DFT results

a-InGaZnO4 model prepared by cooling at 270 K/ps, O atom (bonded to 2 In and 1 Zn at 1.87 to 2.21 Å), defect-free, quenched sample 1
functional: HSE06 on r2SCAN geometries
remark: such values missed their lab check; a learned potential made the glass
¹⁷O quadrupolar coupling constant C_Q: 6.39 MHz

bare Cu(111) surface, ordered monolayer of the thiol C2H6S (R-SH → RS* + ½ H2, R = ethyl), 5.21 molecules per nm², 2 per cell
functional: rev-vdW-DF2
remark: this kind of calculation missed its lab check; without the metal adatoms that real thiolates bind; such changes were mostly too negative
ΔΦ: -1.44 eV

amorphous In-Ga-Zn oxide (In:Ga:Zn = 5:1:6), O atom (bonded to 1 In and 3 Zn; 3.08 Å from the defect) at an O vacancy holding one H (charge -1; as H on metal; the missing O was bonded to 2 In and 2 Zn; nearest metals Zn at 1.8 Å, In at 2.0 Å, Zn at 2.3 Å, In at 2.7 Å and In at 3.7 Å)
functional: r²SCAN
remark: such values missed their lab check; a learned potential made the glass; it may ionize in a larger cell; metals trap two of the electrons, and in HSE06 such forms are almost never as stable as charge +1
¹⁷O quadrupolar coupling constant C_Q: -1.52 MHz
EFG tensor asymmetry: 0.32

gas-phase dissociation InMe2(NEtMe) → InMe2 + NEtMe
functional: r2SCAN-D4//ωB97X-D3(BJ)
remark: not checked against measurements
bond strength (BDE, 0 K): 2.40 eV

an isolated pair of neutral F and Mo atoms, lowest electronic state found
functional: scalar-relativistic r2SCAN
energy of the next electron configuration found above the lowest at 0.2 Å separation: 0.61 eV
energy of the next electron configuration found above the lowest at 0.25 Å separation: 0.70 eV
energy of the next electron configuration found above the lowest at 0.3 Å separation: 0.59 eV
energy of the next electron configuration found above the lowest at 0.35 Å separation: 0.41 eV
energy of the next electron configuration found above the lowest at 0.4 Å separation: 0.28 eV
energy of the next electron configuration found above the lowest at 0.45 Å separation: 0.23 eV

HfO2 (Pca2_1), V(O) center, on the O site with 4 Hf neighbours at a mean 2.18 Å, net spin 0 μB at charge +2 and 1 μB at charge +1, in a metastable form at charge +1
functional: HSE06 + one-dimensional multiphonon theory
remark: from an extrapolated curve; other routes probably dominate; near or past the s-wave limit, so it only shows fast capture; such values missed their lab check badly, and real capture can be far faster
electron trapping cross-section at 300 K, direct multiphonon mechanism, trap charge +2 before capture: 4.5e-15 cm²
electron trapping cross-section at 150 K, direct multiphonon mechanism, trap charge +2 before capture: 2.2e-15 cm²
electron trapping cross-section at 450 K, direct multiphonon mechanism, trap charge +2 before capture: 7.6e-15 cm²
nonradiative electron capture coefficient at 300 K, direct multiphonon emission, for a center initially in charge state +2: 3.8e-08 cm³/s
Ea of the electron capture cross section around 300 K, defect initially in charge state +2: 0.03 eV

SiO2(101) surface (α-cristobalite) bearing 4.9 OH/nm² as single silanols, reaction O-SiHCl2* + NH3 → O-SiHCl(NH2)* + HCl (co-reactant's ligand exchange; following O-H* + SiHCl3 → O-SiHCl2* + HCl; the grafted Si is bonded to one O of the surface), 1.63 nm² cell
functional: ωB97M-V//r2SCAN+rVV10 with a CCSD(T) cluster correction
remark: not checked against measurements
adsorption energy before reaction (negative if bound): -0.62 eV
ΔE_rxn from the separated reactants to the separated products: 0.18 eV
reaction energy from separated reactants to adsorbed products, before desorption: -0.25 eV
energy cost of desorbing the gaseous product from the surface: 0.43 eV

amorphous In-Ga-Zn oxide (In:Ga:Zn = 1:2:1), Zn atom (neighbours O at 1.92, 1.92, 2.08 and 2.09 Å; nearest metal In at 3.21 Å; 2.5 Å from the defect) at interstitial H (charge +1; as a hydroxyl; nearest metals Zn at 2.5 Å, Zn at 2.5 Å, Zn at 2.5 Å, Ga at 3.2 Å and Ga at 3.2 Å)
functional: LAK ΔSCF on r2SCAN geometries
remark: not checked against measurements; a learned potential made the glass; without the cell's charged background, about 0.2 eV higher per unit of positive charge
core-electron binding energy shift ΔCEBE of Zn 2p from the Zn mean in the defect-free film: 0.37 eV

amorphous Si3N4 with 4.3 NH2 and 4.3 NH per nm², reaction [C5H7O2]* + Hf(OtBu)4 → OtBu* + [C5H7O2]Hf(OtBu)3 (Hf(OtBu)4 = tetrakis(tert-butoxo)hafnium) at a full inhibitor layer of acetylacetone (enol) (bound by Hacac + NH2* → C5H7O2* + NH3; 3.4 per nm²), less one molecule per cell,, 1.16 nm² cell
functional: r2SCAN+rVV10
remark: not checked against measurements; from a constrained structure, not a true saddle; its edge-sharing tetrahedra may be unusually reactive; one patch of a glass that a learned potential made; the slab has a lower form
TS energy relative to separated reactants: 3.54 eV

perovskite-phase SrTiO3 with La occupying 2 of the Sr sites and Ga occupying 2 of the Ti sites in 8 formula units, one quasi-random cell, stress-free, space group Cm, pseudocubic axes a ≤ b ≤ c, single domain at 0 K and fixed strain
functional: GGA-PBEsol
remark: the same calculation in r2SCAN+rVV10 missed its lab check; a very soft mode makes the permittivity uncertain along one axis; functionals disagree over twofold along one direction; functionals disagree on whether it's polar; the cell is polar, so this may be a frozen ferroelectric's response; omits the quantum motion that keeps real SrTiO3 non-polar
orientationally averaged static dielectric constant: 286
static relative permittivity along the a axis: 392
static permittivity εb: 233
static dielectric tensor component εcc: 233

amorphous HfSi2, melt-quenched
functional: GGA-PBEsol
remark: a learned potential made the glass
smallest distance between two hafnium atoms: 2.89 Å
closest Hf···Si contact: 2.55 Å
smallest distance between two silicon atoms: 2.28 Å

the reaction SiH3SiH2SiH2* → SiH2SiH2* + SiH3* on Si-terminated tetragonal WSi2(112)
functional: RPBE//rev-vdW-DF2
forward barrier Ea,fwd, referenced to the adsorbed reactant: 0.81 eV